{"compound": "AgYMg2", "space_group": "F-43m, no. 216", "method": "r²SCAN", "length of lattice vector a [Å]": 7.086, "mass density [g/cc]": 4.580, "average nearest-neighbor distance [Å]": 3.069, "closest atom–atom distance [Å]": 3.069}
{"compound": "YCuSi", "space_group": "P63/mmc", "system": "Sc substituting for Y, 1 in 8", "method": "r²SCAN", "length of lattice vector a [Å]": 4.087, "c-axis length [Å]": 7.592, "average distance from the impurity site to the 12 nearest atoms [Å]": 2.988, "change in cell volume per atom [%]": -1.688}
{"compound": "ordered In0.4Ga0.6Sb", "space_group": "F222, no. 22", "system": "Se-for-Sb substitution (SeSb) (next to 4 In and 2 Sb), substitution level 1/15", "method": "r²SCAN", "length of lattice vector a [Å]": 3.218, "length of lattice vector b [Å]": 7.847, "c-axis length [Å]": 39.69, "average distance from the impurity site to the 6 nearest atoms [Å]": 3.056, "change in cell volume per atom [%]": -0.266}
{"compound": "Cs5Nb2S4Cl9", "space_group": "Immm", "system": "Ti substituting for Nb, 1 in 4", "method": "HSE", "length of lattice vector a [Å]": 7.379, "length of lattice vector b [Å]": 10.54, "c-axis length [Å]": 16.58, "average distance from the impurity site to the 9 nearest atoms [Å]": 2.580, "change in cell volume per atom [%]": -0.170}
{"compound": "Ru3WSi2", "space_group": "P4/mmm, no. 123", "method": "r²SCAN", "length of lattice vector a [Å]": 2.864, "c-axis length [Å]": 9.571, "mass density [g/cc]": 11.49, "average nearest-neighbor distance [Å]": 2.519, "closest atom–atom distance [Å]": 2.455}
{"compound": "PdSn4", "space_group": "C2/m", "system": "Pb substituting for Sn (site 3 of 3), 1 in 24", "method": "GGA-PBEsol", "length of lattice vector a [Å]": 9.069, "length of lattice vector b [Å]": 9.190, "c-axis length [Å]": 5.686, "average distance from the impurity site to the 2 nearest atoms [Å]": 2.901, "change in cell volume per atom [%]": 0.624}
{"compound": "Zn6AuMn", "space_group": "P4/mmm, no. 123", "system": "Ag-for-Zn substitution (AgZn) (next to 4 Mn and 8 Zn), 4.17% Ag substitution", "method": "GGA-PBEsol", "length of lattice vector a [Å]": 3.937, "c-axis length [Å]": 7.247, "average distance from the impurity site to the 12 nearest atoms [Å]": 2.715, "change in cell volume per atom [%]": 0.933}
{"compound": "Al7Ag2Y3", "space_group": "C2/m, no. 12", "system": "Cd-for-Al substitution (CdAl) (6-fold site), substitution level 1/21", "method": "r²SCAN", "length of lattice vector a [Å]": 9.611, "length of lattice vector b [Å]": 5.548, "c-axis length [Å]": 9.342, "average distance from the impurity site to the 6 nearest atoms [Å]": 2.768, "change in cell volume per atom [%]": 0.791}
{"compound": "A15 IrTi3", "system": "Rh-for-Ir substitution (RhIr), substitution level 1/8", "method": "r²SCAN", "length of lattice vector a [Å]": 5.000, "average distance from the impurity site to the 12 nearest atoms [Å]": 2.804, "change in cell volume per atom [%]": 0.052}
{"compound": "Ga2PdRhLa", "space_group": "I-4m2, no. 119", "system": "Ge-for-Ga substitution (GeGa), substitution level 1/10", "method": "r²SCAN", "length of lattice vector a [Å]": 4.242, "c-axis length [Å]": 10.61, "average distance from the impurity site to the 5 nearest atoms [Å]": 2.524, "change in cell volume per atom [%]": -0.090}
{"compound": "Al2BaO4", "space_group": "P6322, no. 182", "method": "r²SCAN", "length of lattice vector a [Å]": 5.204, "c-axis length [Å]": 8.894, "measured": "a = 5.227 Å (hexagonal, subcell; superstructure doubles a, X-ray diffraction)"}
{"compound": "ilmenite-type VCuO3", "space_group": "R-3, no. 148", "system": "Bi-for-vanadium substitution (Bi_V), substitution level 1/8", "method": "r²SCAN", "length of lattice vector a [Å]": 5.053, "c-axis length [Å]": 13.92, "average distance from the impurity site to the 3 nearest atoms [Å]": 2.206, "change in cell volume per atom [%]": 4.096}
{"compound": "SnZnCu2Se4", "space_group": "I-42m, no. 121", "method": "r²SCAN", "length of lattice vector a [Å]": 5.690, "c-axis length [Å]": 11.43, "measured": "a = 5.684, c = 11.353 Å (stannite, XRD)"}
{"compound": "Ba4Pd3Cu", "space_group": "Pmm2", "system": "Au substituting for Pd (site 1 of 3), 1 in 12", "method": "r²SCAN", "length of lattice vector a [Å]": 4.466, "length of lattice vector b [Å]": 4.680, "c-axis length [Å]": 12.00, "average distance from the impurity site to the 2 nearest atoms [Å]": 2.930, "change in cell volume per atom [%]": 0.687}
{"compound": "Ga2S3", "system": "ultrathin sheet", "method": "r²SCAN", "length of lattice vector a [Å]": 3.635, "length of lattice vector b [Å]": 5.955, "height difference Δz between the highest and lowest atoms [Å]": 6.806}
{"compound": "InTa7", "space_group": "Cmmm, no. 65", "system": "Hg-for-In substitution (HgIn), 25% Hg substitution", "method": "r²SCAN", "length of lattice vector a [Å]": 6.590, "length of lattice vector b [Å]": 13.10, "c-axis length [Å]": 3.401, "average distance from the impurity site to the 14 nearest atoms [Å]": 3.113, "change in cell volume per atom [%]": -0.358}